First-principles data

r2SCAN+rVV10 run on orthorhombic PtNa₂Te₂ [No. 36] finished: shear modulus of elasticity = 10 GPa, Young's modulus = 28 GPa
r2SCAN run on monoclinic Ti₄CoS₈ [No. 12] finished: shear modulus of elasticity = 48 GPa, Young's modulus = 115 GPa
r2SCAN+rVV10 run on Cs2Mg2Te3 [C2/m] finished: shear modulus of elasticity = 10 GPa, Young's modulus = 25 GPa
r2SCAN run on trigonal NiBa₃Sb₂O₉ [No. 164] finished: shear modulus of elasticity = 87 GPa, Young's modulus = 218 GPa
r2SCAN run on orthorhombic AlSc₅ [No. 65] finished: shear modulus of elasticity = 41 GPa, Young's modulus = 101 GPa
r2SCAN run on tetragonal Al₃CuAs₂Se₂ [No. 115] finished: shear modulus of elasticity = 37 GPa, Young's modulus = 95 GPa
PBEsol run on orthorhombic NiTi₃O [No. 63] finished: shear modulus of elasticity = 92 GPa, Young's modulus = 237 GPa
r2SCAN run on hexagonal Al₆FeSi₂ [No. 189] finished: shear modulus of elasticity = 65 GPa, Young's modulus = 162 GPa
r2SCAN run on BaMg3TiN4 [P-1] finished: shear modulus of elasticity = 68 GPa, Young's modulus = 169 GPa
r2SCAN+rVV10 run on monoclinic SbSe₂ [No. 12] finished: shear modulus of elasticity = 14 GPa, Young's modulus = 35 GPa
r2SCAN run on tetragonal MnCu₂GeTe₄ [No. 121] finished: shear modulus of elasticity = 22 GPa, Young's modulus = 57 GPa
r2SCAN run on monoclinic ScSe₅ [No. 14] finished: shear modulus of elasticity = 6 GPa, Young's modulus = 15 GPa
r2SCAN run on Heusler MnCo₂Sb finished: shear modulus of elasticity = 89 GPa, Young's modulus = 230 GPa
r2SCAN+U run on triclinic V₅MgO₁₀ [No. 1] finished: shear modulus of elasticity = 76 GPa, Young's modulus = 195 GPa
r2SCAN run on 2H-CuAlO2 [P63/mmc] finished: shear modulus of elasticity = 89 GPa, Young's modulus = 230 GPa
r2SCAN run on hexagonal Ru₂Nb [No. 194] finished: shear modulus of elasticity = 67 GPa, Young's modulus = 186 GPa